{"formula": "Ca5P8", "sg": "C2/m", "case": "(10-1) slab", "xc": "r²SCAN", "γ_surf [J/m2]": 0.66}